DFT results

At the MACE-MPA-0 (machine-learned potential) level, tetragonal Ta2Ti5WMo4 in I4/mmm (remark: doubtful: the cell and its end members may not have kept one structure) shows an energy relative to the composition-weighted average of TaW3Mo2 and TaTi3Mo2 in their P4/mmm forms of 17.54 meV per atom.